Simulation summary

Al3Pd2Sr [P6/mmm, #191] by DFT (r2SCAN) -> mean Bader effective charge QB of Sr 1.35 e, mean Bader effective charge QB of Pd -2.19 e, mean Bader effective charge QB of Al 1.01 e
GaPtNiY [P6_3mc, #186] by DFT (r2SCAN) -> mean Bader effective charge QB of Y 1.76 e, mean Bader effective charge QB of Ni -0.49 e, mean Bader effective charge QB of Pt -1.53 e, mean Bader effective charge QB of Ga 0.25 e
Ba3Au4Zn2In2 [P-3m1] by DFT (r2SCAN) -> mean Bader effective charge QB of Ba 1.30 e, mean Bader effective charge QB of Au -1.16 e, mean Bader effective charge QB of Zn -0.06 e, mean Bader effective charge QB of In 0.44 e
K3RaI4 [P63/mmc] by r2SCAN+rVV10 -> mean Bader effective charge QB of K 0.82 e, mean Bader effective charge QB of Ra 1.02 e, mean Bader effective charge QB of I -0.85 e
ScMoO2 [C2/c] by r2SCAN+U -> mean Bader effective charge QB of Sc 2.09 e, mean Bader effective charge QB of Mo 0.68 e, mean Bader effective charge QB of O -1.39 e
C18H24FeN14O6 [R-3, #148] by r2SCAN+rVV10 -> mean Bader effective charge QB of Fe 1.28 e, mean Bader effective charge QB of C 0.61 e, mean Bader effective charge QB of O -0.58 e, mean Bader effective charge QB of N -1.00 e, mean Bader effective charge QB of H 0.22 e
Lu2BaTe4 [Pnma, #62] by r2SCAN+rVV10 -> mean Bader effective charge QB of Ba 1.41 e, mean Bader effective charge QB of Lu 1.82 e, mean Bader effective charge QB of Te -1.26 e
Ti2Te3 [R-3c, #167] by r2SCAN+rVV10 -> mean Bader effective charge QB of Ti 1.39 e, mean Bader effective charge QB of Te -0.92 e
ZnNi3Ca2P4 [P-4m2, #115] by DFT (r2SCAN) -> mean Bader effective charge QB of Ca 1.40 e, mean Bader effective charge QB of Ni -0.06 e, mean Bader effective charge QB of Zn 0.51 e, mean Bader effective charge QB of P -0.79 e
C12H14N2NiO4 [C2/c, #15] by r2SCAN+rVV10 -> mean Bader effective charge QB of N -1.11 e, mean Bader effective charge QB of H 0.11 e, mean Bader effective charge QB of Ni 1.24 e, mean Bader effective charge QB of C 0.37 e, mean Bader effective charge QB of O -1.25 e
AlNiDy [P-62m, #189] by DFT (r2SCAN) -> mean Bader effective charge QB of Dy 1.40 e, mean Bader effective charge QB of Ni -2.00 e, mean Bader effective charge QB of Al 0.60 e
TlAgS3 [Pnma] by r2SCAN+rVV10 -> mean Bader effective charge QB of Tl 0.63 e, mean Bader effective charge QB of Ag 0.34 e, mean Bader effective charge QB of S -0.32 e